Simulation summary

When BaSr₈Ca₄ (space group I4/m) is calculated with r²SCAN, the density is 2.42 g/cm³, the energy above competing phases is 18 meV/atom, the cohesive energy is 1.90 eV/atom and the states at Fermi level is 0.44 per eV per atom.
When Zr₅CuPb₃ (space group P6₃/mcm) is calculated with r²SCAN, the density is 9.63 g/cm³, the energy above competing phases is -44 meV/atom, the cohesive energy is 4.92 eV/atom and the states at Fermi level is 0.68 per eV per atom.
When MgTi₃O (space group Cmcm) is calculated with r²SCAN, the density is 4.12 g/cm³, the energy above competing phases is 153 meV/atom, the cohesive energy is 4.79 eV/atom and the states at Fermi level is 0.56 per eV per atom.
We ran r2SCAN+rVV10 on InGaAsP (space group I2₁2₁2₁) and found that its density is 5.06 g/cm³, its energy above competing phases is 36 meV/atom and its cohesive energy is 3.47 eV/atom.